{"formula": "TiWB3", "sg": "Cmcm", "case": "(131) surface", "xc": "r²SCAN", "vacuum work function [eV]": 4.63}
{"formula": "Cd(H2PO2)2", "sg": "C2/c", "xc": "r²SCAN", "optical dielectric constant calculated with r2SCAN": 2.75}
{"formula": "NiTiTeO6", "sg": "P-31c", "xc": "Boltzmann equation in the hybrid HSE06", "fractional contribution of the wave-like channel to κ_ph at room temperature (BTE, HSE06 force constants) [%]": 5.98, "phonon ⟨Γ/ω⟩ at room temperature (HSE06, BTE) [%]": 2.11}
{"formula": "La2ZnO4", "sg": "P42/ncm", "xc": "r²SCAN", "atomic volume [Å3/atom]": 14.1}